Computed values

Li3RuO4 (P2/c) by r2SCAN meta-GGA => bulk modulus B_0 100 GPa
BiSb3S6 (P2_1/m) by HSE06+D3 => magnetic moment 0.00 μB per atom